Within PBEsol, the (11-20) face of hcp Ni (3.7 Å thick layer) is found to have a mean distance to the nearest neighbour of 2.304 Å, a distance between the film's outermost nuclei of 2.263 Å and a shortest distance between two atoms of 2.263 Å. Within PBEsol, the (110) face of NiMn2Cr (space group No. 123) (8.2 Å thick layer) (remark: doubtful) is found to have a mean distance to the nearest neighbour of 2.414 Å, a distance between the film's outermost nuclei of 6.316 Å and a shortest distance between two atoms of 2.377 Å. The (110) face of ZnCu2Zr (space group No. 225) (10.8 Å thick layer) was studied in r²SCAN, where its mean distance to the nearest neighbour equals 2.607 Å, its distance between the film's outermost nuclei equals 8.913 Å and its shortest distance between two atoms equals 2.550 Å. The (110) face of CoRh (space group No. 141) (6.4 Å thick layer) was studied in r²SCAN, where its mean distance to the nearest neighbour equals 2.487 Å, its distance between the film's outermost nuclei equals 4.923 Å and its shortest distance between two atoms equals 2.426 Å. Within r²SCAN, the (001) surface of ZrNb2Mo2 (space group Cmcm) (9.3 Å film) is found to have a mean distance to the nearest neighbour of 2.707 Å, a distance between the film's outermost nuclei of 7.137 Å and a shortest distance between two atoms of 2.579 Å. Within HSE06, the (110) face of ordered Ga0.5In0.5As (space group No. 26) (3.6 Å thick layer) is found to have a mean distance to the nearest neighbour of 2.460 Å, a distance between the film's outermost nuclei of 1.983 Å and a shortest distance between two atoms of 2.418 Å. Within HSE06, the (010) surface of CsThS2F (space group P21/m) (4.2 Å film) is found to have a mean distance to the nearest neighbour of 2.518 Å, a distance between the film's outermost nuclei of 3.542 Å and a shortest distance between two atoms of 2.178 Å. The (11-20) surface of MnFe2Ni (space group P3m1) (6.1 Å film) was studied in r²SCAN (remark: doubtful: the cells may differ in a second way, such as a distortion that only some of them made, so their differences needn't come from the stated change), where its mean distance to the nearest neighbour equals 2.447 Å, its distance between the film's outermost nuclei equals 5.676 Å and its shortest distance between two atoms equals 2.370 Å. Within r²SCAN, the (100) face of Sn2CuPdLa (space group No. 11) (9.1 Å thick layer) is found to have a mean distance to the nearest neighbour of 2.726 Å, a distance between the film's outermost nuclei of 7.376 Å and a shortest distance between two atoms of 2.580 Å. The (101) face of Zn3TiSc2 (space group No. 123) (12.3 Å thick layer) was studied in r²SCAN, where its mean distance to the nearest neighbour equals 2.758 Å, its distance between the film's outermost nuclei equals 11.64 Å and its shortest distance between two atoms equals 2.621 Å. Within r²SCAN, the (11-20) face of BiCuSr (space group No. 187) (18.2 Å thick layer) is found to have a mean distance to the nearest neighbour of 2.862 Å, a distance between the film's outermost nuclei of 16.36 Å and a shortest distance between two atoms of 2.537 Å. An isolated sheet of Sn2GeS2Se4 was studied in PBEsol, where its mean distance to the nearest neighbour equals 2.539 Å, its height between the outermost atoms equals 3.211 Å, its lattice constant a equals 7.363 Å, its lattice constant b equals 9.698 Å, its mean distance from Sn to its 6 nearest neighbours equals 2.640 Å and its mean distance from Ge to its 6 nearest neighbours equals 2.550 Å. Within r²SCAN, the (010) surface of Fe2CoNi3 (space group Cmmm) (5.2 Å film) is found to have a mean distance to the nearest neighbour of 2.435 Å, a distance between the film's outermost nuclei of 3.432 Å and a shortest distance between two atoms of 2.422 Å. The (11-20) face of AlTa2C MAX phase (space group No. 194) (4.6 Å thick layer) was studied in r²SCAN, where its mean distance to the nearest neighbour equals 2.268 Å, its distance between the film's outermost nuclei equals 3.048 Å and its shortest distance between two atoms equals 2.053 Å. Within HSE06+D3, an isolated sheet of TiP2O6F2 (space group No. 147) (1 ML) is found to have a mean distance to the nearest neighbour of 1.549 Å, a height between the outermost atoms of 6.136 Å and a lattice constant a of 5.064 Å. Within r²SCAN, the (10-10) face of Al3Ni2CoZr3 (space group No. 189) (11.7 Å thick layer) is found to have a mean distance to the nearest neighbour of 2.515 Å, a distance between the film's outermost nuclei of 10.29 Å and a shortest distance between two atoms of 2.406 Å. The (110) face of Co2ZrMg (space group No. 225) (4.3 Å thick layer) was studied in r²SCAN, where its mean distance to the nearest neighbour equals 2.453 Å, its distance between the film's outermost nuclei equals 2.721 Å and its shortest distance between two atoms equals 2.386 Å. The (100) face of IrLaMgGe2 (space group No. 119) (12.5 Å thick layer) was studied in r²SCAN, where its mean distance to the nearest neighbour equals 2.633 Å, its distance between the film's outermost nuclei equals 10.91 Å and its shortest distance between two atoms equals 2.444 Å. Within r²SCAN, the (10-10) face of RuV2 (space group No. 164) (10.9 Å thick layer) is found to have a mean distance to the nearest neighbour of 2.481 Å, a distance between the film's outermost nuclei of 9.513 Å and a shortest distance between two atoms of 2.365 Å. Within PBEsol, the (100) surface of IrPt3 (space group P4/nmm) (5.5 Å film) is found to have a mean distance to the nearest neighbour of 2.618 Å, a distance between the film's outermost nuclei of 4.678 Å and a shortest distance between two atoms of 2.572 Å. Within r²SCAN, the (100) surface of Sc2Zn (space group I4/mmm) (9.8 Å film) is found to have a mean distance to the nearest neighbour of 2.856 Å, a distance between the film's outermost nuclei of 8.210 Å and a shortest distance between two atoms of 2.810 Å. The (11-20) surface of BaRhPd2Ga4 (space group R-3m) (6.4 Å film) was studied in r²SCAN, where its mean distance to the nearest neighbour equals 2.636 Å, its distance between the film's outermost nuclei equals 4.638 Å and its shortest distance between two atoms equals 2.464 Å. Within HSE06, the (100) face of K2S3 (space group No. 36) (3.6 Å thick layer) is found to have a mean distance to the nearest neighbour of 2.449 Å, a distance between the film's outermost nuclei of 3.295 Å and a shortest distance between two atoms of 2.058 Å. Within PBEsol, the (100) face of ThCr2Si2-type Fe2TbGe2 (5.9 Å thick layer) is found to have a mean distance to the nearest neighbour of 2.405 Å, a distance between the film's outermost nuclei of 4.401 Å and a shortest distance between two atoms of 2.220 Å. An isolated sheet of TiS3 (space group No. 63) (2-layer) was studied in HSE06+D3, where its mean distance to the nearest neighbour equals 2.227 Å, its height between the outermost atoms equals 14.66 Å and its mean spacing of the layers equals 9.028 Å. Within r²SCAN, the (100) surface of Fe2Ni (space group Pnma) (10.0 Å film) is found to have a mean distance to the nearest neighbour of 2.427 Å, a distance between the film's outermost nuclei of 8.979 Å and a shortest distance between two atoms of 2.358 Å. The (110) face of Al4Co3Mn (space group No. 123) (10.0 Å thick layer) was studied in PBEsol, where its mean distance to the nearest neighbour equals 2.421 Å, its distance between the film's outermost nuclei equals 8.226 Å and its shortest distance between two atoms equals 2.366 Å. Within PBEsol, the (010) face of CoIr2Ru (space group No. 8) (5.4 Å thick layer) is found to have a mean distance to the nearest neighbour of 2.496 Å, a distance between the film's outermost nuclei of 3.834 Å and a shortest distance between two atoms of 2.465 Å. The (010) face of MgCaSrP2 (space group No. 36) (8.2 Å thick layer) was studied in HSE06, where its mean distance to the nearest neighbour equals 2.689 Å, its distance between the film's outermost nuclei equals 6.140 Å and its shortest distance between two atoms equals 2.450 Å. Within r²SCAN, the (10-10) face of CuMgCa (space group No. 189) (6.5 Å thick layer) is found to have a mean distance to the nearest neighbour of 2.824 Å, a distance between the film's outermost nuclei of 5.218 Å and a shortest distance between two atoms of 2.710 Å. Within PBEsol, a (010) film of V2FePt3 (about 11 Å thick ({110} on the underlying tetragonal axes), with Pd for the outermost Pt) (remark: doubtful) is found to have a mean distance to the nearest neighbour of 2.576 Å, a height between the outermost atoms of 9.447 Å and a distance from a replaced site to the nearest atom of the rest of the film of 2.607 Å. Within HSE06, the (010) surface of ZnSnPSb (space group Cc) (12.7 Å film) is found to have a mean distance to the nearest neighbour of 2.487 Å, a distance between the film's outermost nuclei of 11.22 Å and a shortest distance between two atoms of 2.349 Å.